Simulation summary

When the Σ5 (310)[001] symmetric tilt CSL boundary in L1₂ Al3Sc with Al substituted by P (on the most open Al site of the GB, 1 solute/1.06 nm²) is calculated with r²SCAN (remark: not checked against measurements), the segregation energy E_seg (zero: solute substituting in bulk Al3Sc, negative: bound) is -0.71 eV.